Calculated properties

bare Ru(0001), C atom (bonded to 2 H and C, and to 3 Ru of the surface) of intact adsorbed (2,4-dimethylpentadienyl)(ethylcyclopentadienyl)ruthenium, coverage 0.99 per nm² by RPBE ΔSCF on r2SCAN+rVV10 geometries (remark: its lab check passed, but had no case like this; partly dissociated, with a bond stretched by over 18%) -> E_B(C 1s) (E_F = 0, calibrated to one experimental line) 284.82 eV
OH-terminated α-cristobalite SiO2(101) bearing 4.9 single Si–OH groups per square nanometer, C atom (bonded to 3 H and 2 Al) of intact adsorbed Al2Me6, areal coverage of 0.61 per square nanometer by HSE06 ΔSCF on r2SCAN+rVV10 geometries (remark: its lab check passed, but had no case like this; partly dissociated, with a bond stretched by over 18%) -> E_B(C 1s) (adsorbate-free surface E_vac = 0, calibrated to one experimental line) 289.40 eV